crystal, space group, system, method, remark, substitutional energy [eV]
VRuCoSi3, R3m, "Cu substituting for Ru, 1 in 4", r2SCAN+SOC, -, 0.76
Bi4As2S3, P-3m1, "Br-on-S substitution (3-fold site), 1 in every 12 substituted", SOGGA, doubtful: it includes the strain energy of another functional's geometry, -0.30
ZnRu2YLa, Cm, "Ti-on-Y substitution, 1 in every 6 substituted", r²SCAN, -, 0.81
HfZrGe2As2, P4mm, "Si substituting for As (5-fold site), 1 in 8", r2SCAN+rVV10+SOC, -, 1.58
dicalcium cuprate (Ca2CuO3), Immm, "Te-on-Ca substitution, 1 in every 10 substituted", BEEF-vdW, doubtful: it includes the strain energy of another functional's geometry, 5.49
diplatinum silicide (Pt2Si), P31m, "Mg-on-Si substitution (site 1 of 2), 1 in every 9 substituted", PET-OMat-S (machine-learned potential), -, 0.75
AlB2P3, P63mc, "Si-on-B substitution (site 2 of 2), 1 in every 16 substituted", BEEF-vdW, -, 1.20
4Hb-TaSe2, P63/mmc, "Si substituting for Se (site 1 of 2), 1 in 24", r2SCAN+rVV10, -, 2.45
gamma-gallium monoselenide, R3m, "Mo-on-Ga substitution (site 2 of 2), 1 in every 14 substituted", rVV10, doubtful, 3.09
GaAl6NP6, Cm, "Cd substituting for Al (site 2 of 6), 1 in 18", r2SCAN+D3(BJ)-ATM+SOC, doubtful, 2.26
GaAlPAs, P3m1, "Ge substituting for P, 1 in 9", r²SCAN, -, 2.20
Nb2Hf2CN3, P4/mmm, "Ti-on-Hf substitution (next to 6 N), 1 in every 8 substituted", MS-B86bl, doubtful: it includes the strain energy of another functional's geometry, 0.18
Mg2Y, I41/amd, "Ta substituting for Y, 1 in 8", MACE-MPA-0 (machine-learned potential), -, 1.73
ScGe2BiSe5, P3m1, "Ag substituting for Ge (site 2 of 2), 1 in 8", rVV10, -, 0.28
LaNa2O6I, R-3, "N-on-O substitution, 1 in every 18 substituted", r2SCAN+D3(BJ)-ATM, doubtful: it includes the strain energy of another functional's geometry, 4.95
tantalum tetratelluride (TaTe4), C2/c, "Ga-on-Ta substitution, 1 in every 6 substituted", MS0, doubtful: the cell isn't fully relaxed, 1.85